DFT results

## CH3-Si(111) (every atop Si site bearing one CH3), etch step (*Si)3Si(CH3) + HF(g) + HF(g) → (*Si)3SiF + CH4(g) + HF(g) (HF replacing CH3, with a second HF as the proton's relay), 1.15 nm² cell
transition-state theory on r2SCAN+rVV10 results
remark: this method missed its lab check on barriers; a lower path may exist
decadic logarithm of the barrier-crossing rate constant in s⁻¹ from the adsorbed state at 25 °C: -20.5
decadic logarithm of the barrier-crossing rate constant in s⁻¹ from the adsorbed state at 250 °C: -7.0
decadic logarithm of the barrier-crossing rate constant in s⁻¹ from the adsorbed state at 600 °C: 0.2

## (101) face of α-cristobalite (SiO2) bearing 4.9 single silanols (≡Si–OH) per square nanometre, reaction O-H* + SiMe4 → O-SiMe3* + CH4 (first ligand exchange), 1.63 nm² cell
transition-state theory on r2SCAN+rVV10 results
remark: this method missed its lab check on barriers
decadic logarithm of the unimolecular rate constant (s⁻¹) for reaction of the adsorbed complex at 300 °C: -4.3
decadic logarithm of the unimolecular rate constant (s⁻¹) for reaction of the adsorbed complex at 400 °C: -2.1

## otherwise clean Si(001)-2×1, with one Ge atom in the nearest like top site that isn't bonded to the site, reaction SiH2Cl* → SiHCl* + H* (decomposition of an adsorbed fragment; the group's H moves to a surface Si atom that is three or more bonds from its site, and its Si atom bonds to a surface Ge atom that is two bonds from its site) at the two atoms of one dimer (Si-SiH2Cl and Si-Cl), 2.36 nm² cell
transition-state theory on r2SCAN+rVV10 results
remark: this method missed its lab check on barriers; a bare dimer is flat rather than buckled in some state; a spin crossing wasn't calculated; a structure isn't fully relaxed; the reference surface relaxed to a lower form
log k (base 10, s⁻¹), 400 °C: 6.0
log k (base 10, s⁻¹), 600 °C: 7.6
log k (base 10, s⁻¹), 800 °C: 8.6
log k (base 10, s⁻¹), 1000 °C: 9.3

## Ge(100)-(2×1) with each dimer carrying SH on one atom and H on the other, SH always on the same side of the row, reaction S-H* + AlMe3 → S-AlMe2* + CH4 (first ligand exchange), 1.28 nm² cell
transition-state theory on rev-vdW-DF2//r2SCAN+rVV10 results
remark: r2SCAN+rVV10 missed its lab check on barriers
log k (base 10, s⁻¹) referenced to the adsorbed state, T = 300 °C: 8.5
log k (base 10, s⁻¹) referenced to the adsorbed state, T = 400 °C: 9.1

## α-Al2O3(0001), hydroxylated, 15.3 bridging OH groups/nm², reaction O-H* + Ni(iPr-amd)2 → O-Ni(iPr-amd)* + HiPr-amd (first ligand exchange; iPr-amd = N,N'-diisopropylacetamidinato), 1.37 nm² cell
transition-state theory on r2SCAN+rVV10 results
remark: this method missed its lab check on barriers; a higher saddle may lie on the way; a spin crossing wasn't calculated; crowded by its periodic images; the products lie above the transition state
log k (base 10, s⁻¹) referenced to the adsorbed state, T = 100 °C: 6.7
log k (base 10, s⁻¹) referenced to the adsorbed state, T = 200 °C: 8.1
log k (base 10, s⁻¹) referenced to the adsorbed state, T = 300 °C: 9.0
log k (base 10, s⁻¹) referenced to the adsorbed state, T = 400 °C: 9.6

## β-Si3N4(0001) with 6.0 NH2 and 6.0 NH per nm², reaction N-SiH(NH2)(NMe2)* + NH3 → N-SiH(NH2)2* + HNMe2 (co-reactant's ligand exchange; following N-H* + SiH(NMe2)3 → N-SiH(NMe2)2* + HNMe2 and then N-SiH(NMe2)2* + NH3 → N-SiH(NH2)(NMe2)* + HNMe2; the grafted Si is bonded to one NH of the surface), 1.50 nm² cell
transition-state theory on r2SCAN+rVV10 results
remark: this method missed its lab check on barriers
decadic logarithm of the unimolecular rate constant (s⁻¹) for reaction of the adsorbed complex at 300 °C: -0.4
decadic logarithm of the unimolecular rate constant (s⁻¹) for reaction of the adsorbed complex at 400 °C: 1.3

## hydroxylated monoclinic HfO2(-111) surface with terminal and bridging OH densities of 2.3 and 2.3 nm⁻², respectively, reaction O-H* + V(NMe2)4 → O-V(NMe2)3* + HNMe2 (first ligand exchange), 1.31 nm² cell
transition-state theory on r2SCAN+rVV10 results
remark: this method missed its lab check on barriers; a lower path may exist
log k (base 10, s⁻¹) referenced to the adsorbed state, T = 100 °C: 9.6
log k (base 10, s⁻¹) referenced to the adsorbed state, T = 200 °C: 10.3
log k (base 10, s⁻¹) referenced to the adsorbed state, T = 300 °C: 10.7
log k (base 10, s⁻¹) referenced to the adsorbed state, T = 400 °C: 11.0

## bare GaAs(001)-β2(2×4), reaction PH2C(CH3)3(g) → PHC(CH3)3* + H* (dissociative adsorption) at the two atoms of one dimer (bare As and bare As), the dimer is a top one, 2.55 nm² cell
transition-state theory on RPBE//r2SCAN+rVV10 results
remark: r2SCAN+rVV10 missed its lab check on barriers; the adsorbed state is at another site
log k (base 10, s⁻¹) referenced to the adsorbed state, T = 400 °C: 1.6
log k (base 10, s⁻¹) referenced to the adsorbed state, T = 550 °C: 3.6
log k (base 10, s⁻¹) referenced to the adsorbed state, T = 700 °C: 5.0